Calculated properties

| compound | space group | case | method | remark | binding energy of the complex (positive if association is favoured) [eV] |
|---|---|---|---|---|---|
| Ru | P6_3/mmc | Ti-S complex formed by replacing two Ru atoms with one Ti and one S, separated by 2.67 Å, their lattice sites by 2.65 Å, 2 host atoms adjacent to both, 96-site supercell | DFT (r2SCAN) | this method missed its lab check on indium's pairs in Cu and Ag | 0.343 |